- 4H-SiC in P63mc, interstitial H next to interstitial H, 4H polytype, charge -1, spin 1/2, about C1 symmetry, nucleus: Si with 4 C at 1.89 to 1.90 Å and 1 H at 1.90 Å, 1.9 Å from the atom with the most spin: DD-PBE0 on HSE06 geometries (remark: this charge is never the stable one; the isotropic part lacks core polarization) ²⁹Si a_iso -46.0 MHz, anisotropic ²⁹Si hyperfine constant b (A∥ = a + 2b) 0.85 MHz
- the gas-phase reaction AlMe2(O2CH) → AlMe2 + O2CH: PBE0-D3(BJ) (remark: not checked against measurements) bond dissociation energy at 298 K (as an enthalpy) 552.7 kJ mol⁻¹, reaction entropy at a temperature of 298 K and a pressure of 1 bar 189 J/(mol K)
- gaseous BCl2(Me-amd), name: dichloro(N,N'-dimethylacetamidinato)borane: binary-encounter-Bethe (BEB) theory on Hartree-Fock orbitals with an ωB97M-V threshold (remark: not checked against measurements) peak total electron-impact ionisation cross-section 21.3 Å², peak position of the electron-impact ionization cross section 76 eV
- gaseous [V(SMe)4]2: ωB97M(2)//PBE0-D3(BJ) (remark: a ground state's spin is unsure) energy of the BS singlet above the triplet 0.8 kJ mol⁻¹
- a free-standing (010) film of 6 cation layers cut from polar orthorhombic (Pca21) Hf0.5Zr0.5O2, polar axis c, Hf and Zr in alternate planes, with 1 HCl taken up on each face per 27 Å² cell: r2SCAN on r2SCAN+rVV10 geometries (remark: not checked against measurements; sensitive to the arrangement of H) absolute vacuum-level difference between the two surfaces 0.00 eV
- gas-phase reaction Rh(C2H4)2Cp → Rh(C2H4)2 + Cp: a collision-limit estimate on PBE0-D3(BJ) with Lindemann falloff (remark: not checked against measurements) log10(k_max / s⁻¹) at 300 °C in 100 Pa N₂, with k_max an upper bound on the rate constant -10.1
- Pb in Fm3̄m, no. 225: RPBE (remark: not checked against measurements; the lattice has imaginary phonons at 295 K in one or more functionals) squared intraband plasma frequency in energy units, ħ²ω_p² 75.1 eV²
- gaseous RhMe(CO)3, name: tricarbonyl(methyl)rhodium: ωB97X-D3(BJ) Hirshfeld charge on Rh 0.18 e, net Hirshfeld charge on the Me ligand -0.20 e, algebraically smallest Hirshfeld charge of an individual carbon monoxide ligand -0.04 e, maximum Hirshfeld ligand charge q_max(CO) 0.03 e
- silanol-terminated SiO₂ (α-cristobalite, (101) face) with 4.9 single ≡Si–OH sites per nm², Ti atom (bonded to 4 Br, and to O of the surface) of intact adsorbed TiBr4, coverage 0.61 per nm²: r2SCAN on r2SCAN+rVV10 geometries atoms-in-molecules (AIM) charge on Ti in the ground state 1.90 e, net Bader charge of the core-ionized titanium atom, core-hole charge included 1.61 e, change in adsorbate Bader electron population from the ground state to the core-hole state (overestimates electron transfer) 0.12
- gas-phase dissociative electron attachment e⁻ + GaMe(OEt) → Ga(OEt) + CH3⁻: ωB97M-V//ωB97X-D3(BJ) (remark: not checked against measurements) thermochemical threshold at 0 K 0.80 eV
- c-Si, manganese interstitial next to boron on a lattice site (Mnᵢ–B_Si), charge +1, spin 5/2, about C3v symmetry, nucleus: Si with 4 Si at 2.35 to 2.36 Å, 4.84 Å from the atom with the most spin, mean of 3 alike: HSE06 (remark: the isotropic part lacks core polarization) eigenvalue of A(²⁹Si) closest to zero -2.50 MHz, median-magnitude eigenvalue of A(²⁹Si) -2.54 MHz, largest-magnitude principal value of the ²⁹Si hyperfine tensor -4.60 MHz
- gas-phase dissociation Hdmap → dmap + H, parent molecule: 1-dimethylamino-2-propanol, dmap: 1-dimethylamino-2-propoxyl radical: CCSD(T)//ωB97X-D3(BJ) (remark: not checked against measurements) bond dissociation energy at 0 K 4.53 eV
- CH₃CHCH₃(ads) on Si-terminated TiSi₂(111), C54 phase: RPBE//rev-vdW-DF2 (remark: the same calculation in rev-vdW-DF2 missed its lab check) ΔE_f [CH₄(g)/H₂(g) reference] 2.39 eV
- gaseous HfCl3(NH2), name: amidotrichlorohafnium: binary-encounter-Bethe (BEB) theory on Hartree-Fock orbitals with an ωB97M-V threshold (remark: not checked against measurements; Hartree-Fock's electronic state may differ from DFT's) total cross section for ionization by electron impact at 100 eV 14.5 Å², total cross section for ionization by electron impact at 200 eV 11.5 Å², total cross section for ionization by electron impact at 500 eV 6.68 Å², total cross section for ionization by electron impact at 1000 eV 4.04 Å²
- La,Ta-codoped polar orthorhombic Hf₀.₅Zr₀.₅O₂ (Pca2₁) with 12.5% La and 12.5% Ta on the cation sites, stress-free, one quasi-random Hf12Zr12La4Ta4O64 cell, uniform polarization reversal with oxygen crossing the cation planes, through Pbcm: r2SCAN+rVV10 (remark: the polar phase is strongly distorted) average displacement of the anions with respect to the cations 0.845 Å, Z* of an anion averaged over its travel -2.01 e
- Ru in P6₃/mmc, no. 194, cleavage along a (0001) plane doped with Li at Ru sites, 3.95 Li per nm² or 1 per 4 primitive cells of the plane, neutral cell, cut between atomic planes 2.13 Å apart: r2SCAN (remark: this method missed its lab check) segregation energy per Li atom from the bulk to the relaxed fracture surface (negative for an embrittler) -1.30 eV, relative change in relaxed work of separation with respect to the pure crystal -14.4 %
- amorphous In-Ga-O with In:Ga = 1:1, O atom (neighbours Ga at 1.84 Å (which has 4 O), Ga at 1.89 Å (4 O), In at 2.23 Å (5 O); 2.31 Å from the defect) at interstitial H (charge -1; as H on metal; nearest metals Ga at 1.6 Å, In at 1.8 Å, Ga at 3.3 Å, In at 3.3 Å and In at 3.5 Å): LAK on r2SCAN geometries (remark: such values missed their lab check; a learned potential made the glass; usually not the lowest form at this charge; includes a lasting rearrangement of the glass) ¹⁷O quadrupole coupling C_Q (eQV_zz/h) 4.90 MHz, EFG tensor asymmetry 0.31
- amorphous In-Ga-Zn oxide (In:Ga:Zn = 1:1:2), O atom (bonded to 1 In, 2 Ga and 1 Zn; 2.70 Å from the defect) at interstitial H (charge -1; as H on metal; nearest metals Ga at 1.6 Å, Zn at 2.1 Å, Ga at 2.6 Å, Zn at 2.7 Å and Ga at 3.1 Å): r2SCAN (remark: such values missed their lab check; a learned potential made the glass; usually not the lowest form at this charge) ¹⁷O quadrupole coupling C_Q (eQV_zz/h) 2.12 MHz, EFG tensor asymmetry 0.64
- hydroxylated monoclinic ZrO2(-111), with 4.5 bridging OH per nm², carrying the product of O-H* + RuO4 → O-RuO3(OH)*, reaction RuO3(OH)* + H2 → RuHO3* + H2O, 1.33 nm² cell, gas at 10 Pa: transition-state theory on HSE06-D3(BJ)//r2SCAN+rVV10 (remark: not checked against measurements; with estimated vibrations) log10 of the first-order rate constant for reaction of the adsorbed species, in s⁻¹, at 250 °C 1.6
- La₄Rh₃ in I4̄3d, no. 220, r2SCAN structure: PBEsol average carrier speed at the Fermi level 2.92 ×10⁵ m/s
- InGaZnO₄ (amorphous, low density, 4.75 g/cm³), O atom (bonded to 2 Ga and 1 Zn; 2.81 Å from the defect) at interstitial H (charge -1; as a hydroxyl; nearest metals Zn at 2.5 Å, In at 2.9 Å, Ga at 3.3 Å, Ga at 3.4 Å and Zn at 3.6 Å): HSE06 on r2SCAN geometries (remark: such values missed their lab check; a learned potential made the glass; it may ionize in a larger cell; metals trap two of the electrons, and in HSE06 such forms are almost never as stable as charge +1) ¹⁷O quadrupole coupling C_Q (eQV_zz/h) 5.66 MHz
- hydroxylated (1̄11) face of monoclinic-phase HfO₂ with singly coordinated OH at 2.3 nm⁻² and bridging OH at 2.3 nm⁻², band of the Hf-Cl stretch of Cl bonded to Hf (mixed with the skeletal bend at Hf bonded to three Cl and three O; skeletal bend at Hf bonded to Cl and six O; one mode per cell) at the reacting site before the step O-H* + O-HfCl3* → (O)2HfCl2* + HCl (earlier: HfCl4 binds at O-H and loses Cl as HCl), 1.3 nm² cell: PBEsol (remark: such values missed their lab check in r2SCAN+rVV10; less sure, as it couples to atoms that were held) ω_harm 350 1/cm
- N-doped amorphous In-Ga-O (one N_O, In:Ga = 3:1), at an O site originally bonded to Ga at 1.81 Å, Ga at 1.99 Å, In at 2.10 Å, Fermi level at the conduction band minimum, against ½N2 and ½O2: DD-PBE0 (remark: a learned potential made the glass; not checked against measurements, and a related check on crystals missed; one site in one model) E_f (q = +1) 4.92 eV
- RuAl in Pm3̄m, no. 221, mode I cleavage on (211), cut between atomic planes 1.22 Å apart, with Ru and Al outermost on both sides: r2SCAN+rVV10 on r2SCAN geometries (remark: not checked against measurements; r2SCAN probably overstates the clean faces' magnetism) ideal work of separation to form two surfaces relaxed with (1×1) periodicity 6.07 J m-2, unrelaxed work of separation (both surfaces combined) 6.27 J m-2, rigid-block cohesive strength estimated at the separation of maximum traction in r2SCAN 36.5 GPa